Calculated properties

carborundum (SiC) in P63mc, #186, P on Si's site at the Si core of the basal 30° Shockley partial, 4H polytype, Burgers vector 1/3⟨1-100⟩, line along ⟨11-20⟩, glide plane (0001), core structure: glide set, with its core atoms paired along the line, one defect per 12.3 Å of line
functional: r2SCAN meta-GGA
nearest-neighbor distance of P at the dislocation core, charge state +1: 1.79 angstrom
q_Löwdin(P) at the dislocation core, defect charge q = +1: 0.93 e
core-centre distance of the minimum-energy site, charge +1: 0.5 angstrom
excess Voronoi volume, in the undecorated dislocation core, of the lowest-energy site for defect charge +1: 11.1 %

adsorbed Ru monomer on a pseudomorphic Pd double layer on W(110)
functional: r²SCAN+rVV10
remark: not checked against measurements; the adatom is metastable, as it's lower once it enters or rearranges the surface; the added element's arrangement is assumed
E_d (hopping, easiest direction): 0.814 eV

an O vacancy near the interface of Al2O3 on GaN(0001), 1.1 Å into the amorphous Al2O3 from interface 1, the Ga face, (0001), of GaN against Al2O3, total charge 0, reaction: the O vacancy + H2 → 2 H on its cations
functional: HSE06 hybrid DFT
remark: one path at one site in one model; not checked against measurements
forward barrier height: 0.40 eV
reverse barrier: 1.92 eV
reaction energy: -1.51 eV

initially bare Al(110), after adsorbing 4.4 I per nm², 0.90 nm² cell
functional: r²SCAN+rVV10
remark: from a provisional projection
mean I-Al ICOHP for added I bonded to 2 Al: -3.07 eV
mean BO(I–Al) by ICOBI, added I bonded to 2 Al: 0.53

orthorhombic Pca2₁ Hf0.5Zr0.5O2, (111) film at -3% biaxial strain, one quasi-random Hf16Zr16O64 cell, lowest unconstrained path found for polarization reversal in 32 formula units
functional: r²SCAN+rVV10
remark: not checked against measurements; the path passes a structure below both polar states
ferroelectric switching energy barrier: 20.1 meV per formula unit

a-InGaZnO4 (cooled at 3 K/ps) with interstitial F, at a site where it rests at charge -1 as a fluoride ion, with F bonded to Ga at 2.08 Å, Zn at 2.15 Å, Zn at 2.17 Å, Fermi level at the conduction band minimum, against ½F2
functional: HSE06 (relaxed in HSE06)
remark: a learned potential made the glass; not checked against measurements; one site in one model
defect formation energy, q = -1: -3.20 eV

CH2NCH adsorbate on a Ni/Si-terminated NiSi(010) slab (bulk axes b < a < c)
functional: rev-vdW-DF2
remark: this method missed its lab check
formation energy taking CH4(g), NH3(g) and H2(g) as reference states: 1.87 eV

OsAl in Pm-3m, B trapped at a vacancy of Os, B next to 7 Os and 1 Al, one Al atom moved from its own site to a site of Os, including the vacancy's formation, B taken from B2H6 with release of H2, removed Os referred to the pure element
functional: PBEsol on rescaled r²SCAN geometries
remark: not checked against measurements
E_sol (no ZPE): 1.75 eV
solution energy including r2SCAN zero-point energy: 1.37 eV

an isolated pair of neutral Li and As atoms, lowest electronic state found, the interaction energy over the bare nuclei's repulsion
functional: scalar-relativistic r²SCAN
remark: not checked against measurements
φ(r = 1.4 Å): 0.00517
φ(r = 1.5 Å): 0.00346
φ(r = 1.6 Å): 0.00202
φ(r = 1.8 Å): 2.75e-05
φ(r = 2 Å): -0.00151

FeB-type hafnium monosilicide in Pnma, #62, r2SCAN structure, axes b < c < a
functional: r2SCAN meta-GGA
ρ₀λ product along a (constant mean free path approximation): 32.4 ×10⁻¹⁶ Ω m²
ρ₀λ product along b (constant mean free path approximation): 29.1 ×10⁻¹⁶ Ω m²
ρλ along the c axis at constant λ: 33.8 ×10⁻¹⁶ Ω m²
ratio λ/⟨σ⟩ of mean free path to direction-averaged conductivity (constant λ): 31.6 ×10⁻¹⁶ Ω m²

gas-phase dissociation Si(NMe2)2(OiPr) → Si(NMe2)(OiPr) + NMe2
functional: ωB97M-V//ωB97X-D3(BJ)
remark: not checked against measurements
dissociation energy at 0 K: 1.74 eV

ZrN in Fm-3m, free-standing 0.78 nm diameter [100] nanowire, 18 atoms per repeat, as Zr9N9, 300 K, current along the wire
functional: PBEsol + non-self-consistent spin-orbit coupling on rescaled r²SCAN geometries
remark: not checked against measurements
ballistic conductance G with a rigid -0.2 eV shift of the Fermi level: 5.23 G₀
ballistic conductance G with a rigid -0.1 eV shift of the Fermi level: 6.59 G₀
ballistic conductance G with a rigid +0.1 eV shift of the Fermi level: 6.06 G₀
ballistic conductance G with a rigid +0.2 eV shift of the Fermi level: 8.06 G₀

splitting of a free IrHCl molecule into neutral IrH and Cl fragments
functional: B2GP-PLYP-D3(BJ)//ωB97X-D3(BJ)
remark: not checked against measurements
dissociation energy at 0 K: 3.33 eV

clean (110) facet of Mo, reaction [C2H5O]* + Mo(NtBu)2(NMe2)2 → NMe2* + [C2H5O]Mo(NtBu)2(NMe2) (Mo(NtBu)2(NMe2)2 = bis(tert-butylimido)bis(dimethylamido)molybdenum) at a full inhibitor layer of ethanol (bound by EtOH → C2H5O* + ½ H2; 5.9 per nm²), less one molecule per cell,, 1.54 nm² cell
functional: rev-vdW-DF2//r²SCAN+rVV10
remark: not checked against measurements; the reference layer relaxed to a lower form
reaction energy from the separated reactants to the adsorbed products: 0.30 eV
ΔE_rxn (separated reactants → separated products): 0.96 eV

single Cu adatom on a pseudomorphic Ni monolayer on Cu(111)
functional: DFT (PBEsol)
remark: the added element's arrangement is assumed
d(ad–Ni), shortest, most stable site: 2.33 angstrom
height h at the preferred adsorption site, above the top atom of the clean surface: 1.76 angstrom
Bader charge at the lowest-energy site: 0.10 e
abs(μ_spin) on the adatom (Hirshfeld, lowest site): 0.03 μ_B
energy of the hcp hollow relative to the fcc hollow: 0.002 eV

addition channel of the gas-phase VOCl3 + NH3 reaction leading to V(NH2)(OH)Cl3
functional: PBE0-D3(BJ)//ωB97X-D3(BJ)
remark: not checked against measurements
ΔH_rxn at 298 K: 86.2 kJ mol⁻¹

interstitial Mo impurity in hydrogenated silicon carbonitride dielectric (amorphous SiCN:H, [H] = 39 at.%), mean over cells' lowest sites
functional: PBEsol on r²SCAN geometries
remark: not checked against measurements; the glass is a bond-switching model; this method may prefer other sites; inside a band
transition level ε(3+/2+) measured from the VBM: -0.77 eV

atomic H adsorbed on TiN(111), with a full layer of O in the places of the next N, coverage 1.08 per nm²
functional: r²SCAN+rVV10
remark: an idealized termination
min. d(H–O), adsorbate H to surface O: 0.96 angstrom

pristine Ru(0001) against a methylated amorphous SiO2 model of SiOCH bearing 2.8 Si-CH3 and 1.4 OH groups per nm², initial uptake of tricarbonyl(trimethylenemethane)ruthenium after the inhibitor benzotriazole (100 Pa; a layer with a one-molecule gap in each cell wherever it stays), precursor at 10 Pa
functional: transition-state theory on r²SCAN+rVV10 (no better than guessing on published processes)
remark: this method missed its lab check on sticking probabilities; first steps on ideal surfaces, not a film's selectivity; one patch of a glass that a learned potential made; the slab may have a lower form; this approach missed its lab check on selectivity; uptake on Ru(0001) may be too high; uptake on SiOCH may be too low
base-10 logarithm of the uptake rate on Ru(0001) relative to SiOCH at 150 °C: 11.0

gas-phase dissociative electron attachment e⁻ + SiCpCl → SiCp⁻ (rearranged) + Cl
functional: ωB97M-V//ωB97X-D3(BJ)
remark: not checked against measurements; a ground state's spin is unsure
0 K thermochemical limit for the reaction: 3.95 eV

two-atom system of uncharged Y and I in free space, lowest electronic state found, classical scattering by the repulsive part of the potential, I striking Y at rest, by laboratory energy
functional: scalar-relativistic r²SCAN
remark: not checked against measurements
nuclear contribution to the stopping cross section at 243 eV: 691 eV Å²
nuclear contribution to the stopping cross section at 728 eV: 1260 eV Å²
nuclear contribution to the stopping cross section at 2427 eV: 2240 eV Å²
nuclear contribution to the stopping cross section at 7282 eV: 3570 eV Å²

gas-phase reaction ZnCl → Zn + Cl
functional: a collision-limit estimate on ωB97M(2)//PBE0-D3(BJ)
remark: not checked against measurements
maximum possible log10 k∞ at 200 °C, k∞ in s⁻¹: -9.0
maximum possible log10 k∞ at 300 °C, k∞ in s⁻¹: -5.0
maximum possible log10 k∞ at 400 °C, k∞ in s⁻¹: -2.1

thermal ALD of Ru on Ru(0001) from Ru(CH2CHCHCH2)(CO)3, then CH3CH2I, then H2, doses: 10 Pa for 2 s then 100 Pa for 10 s then 100 Pa for 10 s, with 5 s purges
functional: a mean-field microkinetic model on RPBE//rev-vdW-DF2 (worse than guessing on published processes)
remark: this model missed its lab check; the precursor already loosens a ligand as it lands; the model has no sink for the precursor's carbon, so any that stays limits growth; no growth of Ru, with solid C favoured; that may be false, as this functional puts deposition too far uphill
net number of Ru atoms deposited per unit area per cycle at 100 °C: 0.00 atoms/nm²
net number of Ru atoms deposited per unit area per cycle at 200 °C: 0.00 atoms/nm²

beryllium- and hafnium-codoped wurtzite AlN, with 4.17% and 4.17% of cation sites occupied, respectively, stress-free, one quasi-random Al44Be2Hf2N48 cell, single domain
functional: DFT-LDA
remark: not checked against measurements
elastic tensor component C11: 377 GPa
elastic tensor component C12: 144 GPa
elastic tensor component C13: 119 GPa
elastic tensor component C33: 340 GPa
elastic tensor component C44: 111 GPa

hexafluorobutadiene adsorbed on bare anatase TiO2(101), coverage 0.86 per nm², reacted: 2 of its F on 1 Ti, rearranged, and in the adsorbate 1 C-C bond formed
functional: rev-vdW-DF2//r²SCAN+rVV10
remark: not checked against measurements; other products may be lower
adsorption energy with surface reaction, referenced to the gas-phase molecule (exothermic negative): -0.82 eV

gas-phase DEA pathway from InCl(NH2) to the fragment anion NH2⁻ and its neutral counterpart InCl
functional: CCSD(T)//ωB97X-D3(BJ)
remark: not checked against measurements
0 K thermochemical limit for the reaction: 0.16 eV

the gas-phase reaction GeH3(OEt) → GeH3(OH) + C2H4
functional: transition-state theory on PBE0-D3(BJ)
remark: not checked against measurements
log10 of the high-pressure-limit rate constant in s⁻¹ at 200 °C: -14.9
log10 of the high-pressure-limit rate constant in s⁻¹ at 300 °C: -9.9
log10 of the high-pressure-limit rate constant in s⁻¹ at 400 °C: -6.3

unsupported (001) nanosheet comprising 12 cationic layers of orthorhombic Pca21-HfO2, polar axis c, with 1 × (F⁻ added on the positive face and O replaced by F on the negative face) per 26 Å² cell
functional: PBEsol on r²SCAN+rVV10 geometries
remark: not checked against measurements
surface formation energy (mean of both faces, relative to the crystal and free HF and H2O at 0 K): 1.12 J/m²
excess energy over the bulk monoclinic (P21/c) polymorph and free HF and H2O molecules at 0 K: 212.3 meV per cation
parent-crystal ΔE vs. bulk monoclinic (P21/c): 60.0 meV per cation
difference in vacuum energy level, positively poled face minus negatively poled face: -0.42 eV

beta-trisilicon tetranitride, Ca_{Si}, charge -2, no free-carrier scattering, 1e20 defects/cm³, averaged over directions
functional: PBEsol (partly with r²SCAN force constants) + T-matrix and Boltzmann transport
remark: the same calculation in r2SCAN missed its lab check on dopants that give free carriers; this method makes the pure crystal's conductivity far too high
lattice thermal conductivity at 300 K with defect scattering from the mass difference only: 151 W/(m·K)

rhombohedral lanthanum aluminium oxide in R-3c, #167, H interstitial migration, path: the lowest for long-range travel within one plane, charge -1
functional: r2SCAN meta-GGA
remark: not checked against measurements
migration energy barrier: 1.10 eV

zinc-blende Si0.5Ge0.5 in F-43m, #216, Ta_{Si}, an ordered alloy, net spin 1 μB at charge 0 and 2 μB at charge -1
functional: r2SCAN meta-GGA
remark: such values missed their lab check
full width at half maximum of the emission band at 0 K for electron capture at charge 0: 0.05 eV
PL FWHM (0 K, hole capture, initial charge -1): 0.05 eV

Si(100)-(2×1) with one Cl on each dimer atom and adsorbed Br2, coverage 0.85 per nm², intact
functional: ωB97M-V//r²SCAN+rVV10
remark: not checked against measurements
adsorption energy (negative if bound): -0.22 eV